Computed values

Mg2Rh3In (Cmmm), (100) slab, 11.0 Å thick
functional: HSEsol
computed band gap: 0.0 eV

LiHTe (Pmc21), P-for-Te substitution (site 2 of 2), dopant: P, 12.5%
functional: DFT (PBEsol)
lattice constant c: 8.660 Å
mean distance from the doped site to its nearest neighbour: 1.437 Å

BaHfSe3 (Cmcm), (001) slab, 10.4 Å thick
functional: HSE06 hybrid DFT
ionization energy: 5.2 eV

FeCu4S4 (I-42m)
functional: DFT-LDA
density of states within about 0.4 eV of the Fermi level: 0.426 states/eV per atom
spin polarisation near the Fermi level: 35.74 %
largest spin moment on one atom: 2.981 μB